DFT results

When LiHfPtGa (F-43m, cubic) is calculated with HSE, the cell volume per atom is 15.3 Å^3/atom.

When SbSe2 (C2/m, monoclinic) (at the lattice parameters of AsSe2) is calculated with r2SCAN+D3(BJ) (remark: doubtful: the cell's symmetry or starting geometry may have kept it from a lower structure), the conduction-band effective mass is 0.25 m_e.

When ordered GaSe0.2S0.8 (Immm, orthorhombic) is calculated with GGA-PBEsol, the cell volume per atom is 17.9 Å^3/atom.

We ran MS2 on Li3BiS4 (I4/mmm, tetragonal) and found that its DOS within ~0.2 eV of EF is 0.633 states/eV per atom.

We ran r²SCAN on NiAg2CuIn2 (P3m1) (-1.5% biaxial strain in the (0001) plane) and found that its cell length a is 4.442 angstrom, its c is 5.705 angstrom, its crystallographic density Dx is 9.668 g/cm^3, its average nearest-neighbor distance is 2.676 angstrom, its shortest Ag–neighbor distance in the first coordination shell is 2.692 angstrom and its maximum distance from Ag to its first-shell neighbors is 3.339 angstrom.

We ran optPBE-vdW on TiPdGeSi (Pmn2_1, orthorhombic) and found that its cell volume per atom is 15.7 Å^3/atom.

When HfGeN2O (Cc, monoclinic) (-1% isotropic strain within the (001) plane) is calculated with TASK (remark: doubtful), the harmonic mean of the directional hole effective masses is 2.971 m_e.

We ran PET-OMat-S (machine-learned potential) on CaPtPd2 (P4/mmm, tetragonal) (remark: without LO-TO splitting) and found that its ω_max(Γ) is 229 cm⁻¹.

When Co3CuAl4 (P2/m, monoclinic) (uniaxial strain ε = +1.2% along [001]) is calculated with mBEEF, the cell volume per atom is 11.8 Å^3/atom.

We ran PBEsol+SOC on CaNbO3 (Pm-3m, cubic) (at the lattice parameters of CaVO3) and found that its DOS within ~0.2 eV of EF is 0.192 states/eV per atom.

We ran SOGGA on ScNiCr2O6 (R3, rhombohedral) and found that its net magnetization is 0.30 μB per atom.

When BaBiSe2F (P4/nmm) (+1.5% uniaxial strain along [110], other dimensions held) is calculated with r²SCAN, the calculated E_gap is 0.91 eV.

We ran GAM on Ti3Ir (P4/mmm, tetragonal) and found that its lowest q = 0 optical phonon frequency ν_opt (minus sign if imaginary) is 147.2 cm⁻¹.

When Lu4Si3GeO14 (R-3m) is calculated with r²SCAN, the calculated direct band gap is 5.532 eV.

When La4RhAg3 (Pmm2) is calculated with GGA-PBEsol, the calculated E_gap is 0.00 eV.

We ran rVV10 on TiNb3S4Se4 (P3m1) (at 4.5 GPa) and found that its cell volume per atom is 19.8 Å^3/atom.

We ran PBEsol+D3 on O2BrF (Cc, monoclinic) and found that its cell volume per atom is 14.6 Å^3/atom.

We ran optPBE-vdW on NaScS2 (R-3m, rhombohedral) and found that its cell volume per atom is 20.4 Å^3/atom.

When Rb4TlH5 (R-3m) is calculated with vdW-DF2, the calculated direct band gap is 2.017 eV.

We ran PET-OMat-S (machine-learned potential) on MnFePdNi (Pmmm, orthorhombic) and found that its Hill shear modulus is 57.07 GPa, its Young's modulus (Voigt–Reuss–Hill average) is 141.7 GPa, its maximum phonon frequency at Γ (simulation cell) is 262.7 cm⁻¹, its Poisson's ratio νH in the Hill approximation is 0.241, its vL (polycrystal) is 4.353 km s⁻¹ and its polycrystalline transverse sound velocity is 2.542 km s⁻¹.

We ran r2SCAN+D3(BJ) on C4H11NO2S (Pmn2_1, orthorhombic) (sheared by +3.38% between the [100] and [001] axes) and found that its calculated direct band gap is 6.944 eV.

When CuAuLi8 (I4_1/a, tetragonal) (+0.5% isotropic strain within the (001) plane) is calculated with optPBE-vdW, the DOS within ~0.4 eV of EF is 0.374 states/eV per atom.

We ran MACE-MPA-0 (machine-learned potential) on Cr2Ru3Rh3Zn4 (Pmmm) and found that its heat of formation is -0.11 eV/atom.

We ran SOGGA on Ru6CoNi3 (P4mm) (-3.6% biaxial strain in the (001) plane, other dimensions held) and found that its calculated E_gap is 0.00 eV.